DFT results

We ran harmonic transition-state theory on rev-vdW-DF2 on the reaction Ru(CH2CHCHCH2)(PhEt)* → Ru(cyclo[C(CHCH3)CHCHCHCHCH])(CH2CHCHCH2)* + H* on Ru(10-11) (PhEt: ethylbenzene) (remark: this method missed its lab check on barriers; a bond is so stretched that an adsorbate may be little more than its pieces) and found that its log10(k_rev/s⁻¹) at 300 °C, per site at unit coverages is 2.9. When intact adsorbed Hf(NMe2)4 on (-111)-oriented monoclinic ZrO2 after surface hydroxylation (4.5 × 10¹⁴ OH/cm² in bridging sites) (coverage 0.75 × 10¹⁴ cm⁻²) is calculated with r²SCAN on r²SCAN+rVV10 geometries (remark: a bond of the surface opens), the ΔVL on adsorption with respect to the adsorbate-free substrate is -0.28 eV. When Al(CH3CH(CH2)CH3)F2(ads) → AlF2(ads) + CH3CH(CH2)CH3(ads) on D0₂₃ ZrAl3(110) (Al-terminated) is calculated with harmonic transition-state theory on optB88-vdW//rev-vdW-DF2 (remark: the same calculation in rev-vdW-DF2 missed its lab check on barriers), the log10 of the forward rate constant in s⁻¹ at 200 °C is 6.4, the log10 of the forward rate constant in s⁻¹ at 300 °C is 7.6, the log10 of the forward rate constant in s⁻¹ at 400 °C is 8.4, the log10(k_rev/s⁻¹) at 300 °C, per site at unit coverages is 10.9 and the log10 of the fraction of gas-phase collisions with the surface that lead to reaction at 300 °C is 0.0. We ran r²SCAN+rVV10//rev-vdW-DF2 on the reaction Cu(CH3)* + H* → Cu* + CH4* on Al/Cu-terminated η2-CuAl(001) (axes b < c < a) (remark: the same calculation in rev-vdW-DF2 missed its lab check; a lower minimum lies just before the saddle) and found that its activation energy relative to the separately adsorbed reactants is 1.12 eV. We ran DFT (PBEsol) on the band of the twist of NH2 bonded to Hf and Si (mixed with the rock of NH2 bonded to Si; the higher in wavenumber of 2 such; one mode per cell) at the reacting site after the step N-H* + N-Hf(NH2)3* → (N)2Hf(NH2)2* + NH3 (earlier: HfCl4 binds at N-H and loses Cl as HCl, then NH3 replaces the grafted group's Cl with NH2, releasing HCl (three times)) on β-Si3N4(0001) with 6.0 NH2 and 6.0 NH per nm² (1.5 nm² cell) (remark: not checked against measurements; the product may have lower forms) and found that its infrared intensity per cell for polarization perpendicular to the surface is 6.7 km/mol. When a 5-layer stack of WSe2 in AbA BcB AbA BaB CbC stacking (sites lettered from the bottom, anions in capitals) is calculated with rev-vdW-DF2 (remark: not checked against measurements; sensitive to the choice of valence shells), the areal binding energy per interlayer interface is 22.64 meV/Å². We ran hybrid DFT (HSE06) on the (V_O + Cl) complex near the interface of a HfO2/SiO2 stack on a Si(001) substrate (depth 0.1 Å into a-SiO2 above interface 1, the upper Si(001) face) (remark: one site in one model) and found that its net magnetic moment (spin only) in charge state +1 is 0.00 μB, its shortest bond distance from the Cl atom, to a neighbouring Si, charge state +1 is 2.181 Å and its intrinsic atomic orbital charge, Cl atom, q = +1 is -0.11 e. When the point defect Sc_Zr in Hf1 O4 Zr1 (space group P2_1) (alloy with an ordered atomic arrangement) is calculated with DFT (r2SCAN), the shortest Sc–O bond length, q = 0 is 2.12 Å and the displacement of Sc from the lattice site in charge state 0 is 0.14 Å. We ran r²SCAN+rVV10 on r²SCAN geometries on the recoil ejection of HfF from the surface of reconstructed clean monoclinic HfO2(001) in which each replaced O then gave way to 2 F, at 5.7 per nm² (collective outward-normal kick to HfF, 3 Hf-O and 3 Hf-F surface bonds, Hf 1.69 Å below the highest atom, 1.06 nm² cell, 0 K) (remark: not checked against measurements) and found that its rigid separation energy of neutral HfF from the surface (no atoms relaxed) is 21.21 eV. When atomic H adsorbed on Al-terminated RuAl(100) precovered with 2.5 acac per nm² (1.61 nm² cell, acac: acetylacetonate) is calculated with rev-vdW-DF2 (remark: this method missed its lab check on clean surfaces; the clean surface's cell may differ in width), the E_ads − E_ads(clean surface), positive if weaker is -0.09 eV. When one triplet O2 molecule in amorphous Ga2O3 network (most stable site in a single supercell, center 2.13 Å from the nearest unperturbed host atom, shortest guest–host distance d(O–O) = 2.50 Å) is calculated with rev-vdW-DF2 on r²SCAN+rVV10 geometries (remark: not checked against measurements; a learned potential made the glass; bonds of the glass change; the search can miss sites where the gas takes an electron or reacts), the solution energy E_sol (gas-phase reference, negative = bound) is 0.78 eV. We ran hybrid DFT (HSE06) on Si on C's site next to Ti on Si's site in 4H-SiC (space group P63mc) (in its lowest form at each charge) (remark: not checked against measurements) and found that its (+1/0) charge transition level above the VBM at -1.5% hydrostatic volume change is 0.736 eV, its (+1/0) charge transition level above the VBM at +1.5% hydrostatic volume change is 0.701 eV, its CTL (+1/0) referenced to the valence band edge, -2% in-plane biaxial strain on (001) is 0.530 eV, its CTL (+1/0) referenced to the valence band edge, +2% in-plane biaxial strain on (001) is 0.711 eV, its CTL (+1/0) from the valence band edge at -1% strain, [100] uniaxial loading, most favourable orientation is 0.630 eV and its CTL (+1/0) from the valence band edge at +1% strain, [100] uniaxial loading, most favourable orientation is 0.700 eV. We ran transition-state theory on PBEsol on an Au adatom on Ir(110) (remark: the same calculation in r2SCAN+rVV10 missed its lab check on barriers; the prefactor is assumed, and may be tenfold off) and found that its Γ_ex per path for adatom exchange with a surface atom at 25 °C is 7.1e-12 s⁻¹, its Γ_ex per path for adatom exchange with a surface atom at 100 °C is 3.6e-07 s⁻¹, its Γ_ex per path for adatom exchange with a surface atom at 250 °C is 0.082 s⁻¹ and its Γ_ex per path for adatom exchange with a surface atom at 400 °C is 77 s⁻¹. When the F_O–Ge_La complex in A-La2O3 (charge -1, spin 1/2, on the O site with 4 La at a mean 2.39 Å, about C1 symmetry, nucleus: F with 3 La at 2.45 to 2.50 Å and 2 O at 2.79 to 2.80 Å, part of the defect, 3.21 Å from the atom with the most spin) is calculated with PBEsol on HSE06 geometries (remark: this charge is never the stable one), the integrated spin magnetization in the atom's Voronoi volume is 0.006 electrons. We ran ωB97M-V/C-PCM//B3LYP-D4 on the cleavage of the Ge–Si bond by aqueous NH2O⁻ in the Ge(OH)3-SiH3 cluster model of SiGe (associative attack at 1 molar etchant, with 3 more water molecules included explicitly) (remark: this method missed its lab check; the change with temperature is unreliable; B3LYP-D4 and ωB97M-V disagree, so the saddle may be misplaced; ωB97M-V's barriers for Ge and SiGe are far above those from measured etch rates) and found that its log10(k_Eyring/s⁻¹) per bond at 80 °C with 1 mol/L etchant is -1.4. When a single Ir adatom on monolayer MoS2 under 1.5% of biaxial tension is calculated with transition-state theory on HSE06//r²SCAN+rVV10 with r²SCAN+rVV10's prefactor (remark: the same calculation in r2SCAN+rVV10 missed its lab check on barriers), the single-path hopping rate in the most favourable direction at 25 °C is 7.6e-05 s⁻¹, the single-path hopping rate in the most favourable direction at 100 °C is 0.17 s⁻¹, the single-path hopping rate in the most favourable direction at 250 °C is 1100 s⁻¹ and the single-path hopping rate in the most favourable direction at 400 °C is 150000 s⁻¹.